Computed values

When an adsorbed molybdenum cluster of 4 atoms on single-layer MoTe2 (lowest form found, unreacted with the surface) is calculated with HSE06+D3(BJ)//r2SCAN+rVV10 (remark: the same calculation in r2SCAN+rVV10 missed its lab check; rests on an intact structure that is metastable against reacting with the surface; the program warned about an electronic state), the energy to split into adsorbed clusters of 2 and 2 atoms is 0.94 eV.